Simulation summary

crystal, method, remark, log10 of the forward rate coefficient in s⁻¹ at 200 °C, log10 of the forward rate coefficient in s⁻¹ at 300 °C, log10 of the forward rate coefficient in s⁻¹ at 400 °C, "log10 k_b (s⁻¹ per site, unit coverages) at 300 °C", log10 of the reactive sticking probability at 300 °C
cyclo[CH2CH2CH2CH2CHCH]* + * → cyclo[CH2CH2CH2CHCHCH]* + H* over Mo(111), harmonic transition-state theory on optB88-vdW//rev-vdW-DF2, the same calculation in rev-vdW-DF2 missed its lab check on barriers, 10.8, 11.3, 11.6, 7.1, 0.0